Calculated properties

| Formula | System | Method | Remark | Result |
|---|---|---|---|---|
| Si(110), with one H on each top Si atom | etch step (*Si)(*SiH)2Si(OCH3) + H2O(g) → (*Si)(*SiH)Si(OCH3)(OH) + *SiH2 (H2O breaking the Si-Si chain bond), 1.25 nm² cell | r2SCAN+rVV10 | - | Si-O distance at the transition state (a bond that the reaction forms) 1.89 Å; Si-H distance at the transition state (a bond that the reaction forms) 1.70 Å; oxygen–hydrogen separation in the transition state for the bond that breaks 1.37 Å; TS bond distance of the Si–Si bond cleaved in the reaction 2.73 Å; lower bound on the wavenumber of the unstable (imaginary) mode at the TS 1036 cm⁻¹ |
| Si0.5Ge0.5(100) with each Si–Ge dimer capped by OH at Si and H at Ge, alternating sides along the row | etch step (*Ge)2(*GeH)Si(OH) + H2O(g) + H2O(g) → (*Ge)(*GeH)Si(OH)2 + *GeH + H2O(g) (H2O breaking the Si-Ge back bond, with a second H2O as the proton's relay), reacting Si: initial d(Si-O) = 1.66 Å, d(Si-Ge) = 2.39, 2.39, 2.46 Å, 2.39 Å bond broken, 1.22 nm² supercell | r2SCAN+rVV10 | one random arrangement of the alloy | Si-O distance at the transition state (a bond that the reaction forms) 1.70 Å; O-H distance at the transition state (a bond that the reaction forms) 1.00 Å; Ge-H distance at the transition state (a bond that the reaction forms) 1.85 Å; transition-state O-H bond length, shorter of the two bonds broken 1.18 Å; O-H distance at the TS (longer of the two bonds cleaved) 1.62 Å; silicon–germanium separation in the transition state for the bond that breaks 3.43 Å |
| β-Si3N4(0001) with 6.0 NH2 and 6.0 NH per nm² | etch step (*N)2(*NH)Si(OH) + H2O(g) + NH3(g) → (*N)2Si(OH)2···*NH2 + NH3(g) (H2O adding across the Si-N back bond (to *NH), with NH3 as the proton's relay), 1.50 nm² cell | r2SCAN+rVV10 | the saddle covers only a later part of the step | Si-O distance at the transition state (a bond that the reaction forms) 1.76 Å; N-H bond length at the saddle point, shorter of two new bonds 1.04 Å; transition-state N-H distance, longer of the two bonds made 1.38 Å; oxygen–hydrogen separation in the transition state for the bond that breaks 3.41 Å; nitrogen–hydrogen separation in the transition state for the bond that breaks 1.25 Å; lower bound on the wavenumber of the unstable (imaginary) mode at the TS 777 cm⁻¹ |
| amorphous SiO2 with a surface OH density of 4.1 nm⁻² | reaction O-SiMe2Cl* + H2O → O-SiMe2(OH)* + HCl (co-reactant's ligand exchange; following O-H* + SiMe2Cl2 → O-SiMe2Cl* + HCl; the grafted Si is bonded to one O of the surface), cell area 1.45 nm² | r2SCAN+rVV10 | one patch of a glass that a learned potential made | TS bond length of the new Si-O bond 2.02 Å; TS bond length of the new H-O bond 1.77 Å; TS bond length of the new H-Cl bond 2.09 Å; transition-state O-H bond length, shorter of the two bonds broken 0.98 Å; interatomic O-H distance at the TS for the longer of two bonds that break 0.98 Å; saddle-point distance R(Si···Cl) of the bond broken in the reaction 2.26 Å |